First-principles data

When WTi₂Ru₅ in #42 is calculated with hybrid DFT (HSE06) (remark: doubtful: it relaxed to a cell whose proportions differ from the given one's by over 8%), the density of states within about 0.2 eV of the Fermi level is 0.466 states/eV per atom.

We ran DFT (PBEsol) on NiPtSi4 in P4/mmm and found that its calculated band gap is 0.0 eV.

As measured, LaGe2 (I41/amd) has a band gap of 0 eV (ThSi2 type (tI12), a metal, no gap). We ran HSEsol on alpha-ThSi2-type LaGe₂ in #141 and found that its calculated band gap is 0.0 eV.

When ordered Hg₀.₄Zn₀.₆Se in #160 is calculated with PET-MAD-S 1.6 (machine-learned potential), the volume is 25 Å³/atom.